Computed values

V3Mo2 (I4/mmm) by PET-OMAD-S (machine-learned potential) (remark: without LO-TO splitting) -> highest-frequency Γ mode without LO–TO splitting 279 cm-1
ordered Ge<sub>0.75</sub>Si<sub>0.25</sub> (P-4m2, No. 115) by PBEsol on HSE06 bands with spin–orbit coupling (remark: doubtful) -> μ<sub>n</sub> (directional avg., T = 300 K) 15540 cm²/Vs, electron mobility (∥ c, 300 K) 18220 cm²/Vs, μ<sub>n</sub> (∥ stress, 300 K) 18220 cm²/Vs, Tr(μ<sub>h</sub>)/3 at T = 300 K 1684 cm²/Vs, c-axis hole mobility at 300 K 1723 cm²/Vs, μ<sub>p</sub> (∥ stress, 300 K) 1723 cm²/Vs; vs expt.: Ge0.75Si0.25 (alloy, Fd-3m): electron mobility 370 cm²/(V s) (2.9e+16 carriers per cm³)
LaNb2Ru3 (P4/mmm) by LDA -> electronic DOS in a window of about ±0.4 eV centered on the Fermi energy 0.700 states/eV per atom
Y<sub>2</sub>Ni<sub>2</sub>In intermetallic (Immm, No. 71) by HSE06 -> electronic DOS in a window of about ±0.2 eV centered on the Fermi energy 0.497 states/eV per atom